{"compound": "amorphous InGaZnO4", "system": "Zn atom (with a share of the trapped electrons; neighbours O at 2.02, 2.05, 2.11 and 2.43 Å; nearest metal In at 2.69 Å; 2.67 Å from the defect) at interstitial H (charge -1; as a hydroxyl; nearest metals Ga at 2.3 Å, Ga at 2.4 Å, Ga at 2.7 Å, Zn at 2.7 Å and Zn at 2.7 Å)", "method": "HSE06 on r2SCAN geometries", "remark": "such values missed their lab check; a learned potential made the glass; the structure isn't a minimum in HSE06; it may ionize in a larger cell; metals trap two of the electrons, and in HSE06 such forms are almost never as stable as charge +1; includes a lasting rearrangement of the glass", "zinc-67 quadrupolar coupling C_Q [MHz]": 19.6, "electric-field-gradient (EFG) asymmetry η": 0.41}